Calculated properties

FeIn₂Si (space group P2₁/m)
functional: r2SCAN
formation energy from the elements: -0.10 eV atom⁻¹

Ru2Cu3 (space group I4/mmm)
functional: r2SCAN
formation energy from the elements: 0.14 eV atom⁻¹

Ti₃CrC₄ (space group Cmmm)
functional: r2SCAN
remark: the magnetic order is undecided
largest atom-resolved magnetic moment: 1.72 μ_B
μ_0M: 0.26 T
magnitude of the spin polarization at the Fermi level: 44 %
magnetic energy difference ΔE = E_other − E_FM (lowest-energy other order): 1 meV per magnetic atom

Li₂CoP₄O₁₂ (space group Pnma)
functional: HSE06
volume: 11.7 Å³/atom

Y₂Cu₂MgS₅ (space group C2/m)
functional: r2SCAN+rVV10
formation energy from the elements: -1.60 eV atom⁻¹

BaClF₅(010) surface (space group P2₁/m)
functional: r2SCAN
surface energy per unit area: 0.26 J/m2

Cr₃BS₆ (space group Pnma)
functional: r2SCAN+rVV10
density: 3.67 g/cm^3
cohesive energy per atom: 4.50 eV atom⁻¹

V₄Si (space group R3̄c)
functional: r2SCAN
formation energy from the elements: -0.42 eV atom⁻¹

Mn₃W₂O₈ (space group C2/c)
functional: r2SCAN+U
density: 6.55 g/cm^3
decomposition energy (negative if stable): 172 meV/atom

alpha-ThSi2-type lanthanum disilicide
functional: r2SCAN
volume: 21.9 Å³/atom

Sc₅C₂ (space group C2/m)
functional: r2SCAN
remark: the magnetic order is undecided
magnetic moment: 0.02 Bohr magnetons per atom

CaCdSe₂ (space group P2/m)
functional: r2SCAN
computed electronic band gap: 1.74 eV